DFT results

- low-cristobalite aluminum phosphate: LDA energy difference ΔE with respect to the Cmcm phase 14.37 meV atom⁻¹
- ZrSi (F-43m): MS2 energy difference ΔE with respect to the Cmcm phase 1404 meV atom⁻¹
- NbSi (Pm-3m, no. 221): r²SCAN+rVV10 (remark: doubtful: it includes the strain energy of another functional's geometry) energy difference ΔE with respect to the Cmcm phase 459.5 meV atom⁻¹
- hafnium monosilicide (F-43m, no. 216): HSE (remark: doubtful: it includes the strain energy of another functional's geometry) energy difference ΔE with respect to the Cmcm phase 1382 meV atom⁻¹
- ZrSi2 (I4/mmm): HSE (remark: doubtful: it includes the strain energy of another functional's geometry) energy difference ΔE with respect to the Cmcm phase 322.4 meV atom⁻¹
- magnesium sulfate (F-43m, no. 216): r²SCAN+D4 (remark: doubtful: it includes the strain energy of another functional's geometry) energy difference ΔE with respect to the Cmcm phase 104.1 meV atom⁻¹